First-principles data

Pd₃Ge (space group Pm3̄m, No. 221) / DFT-r2SCAN / volume: 14.8 Å³/atom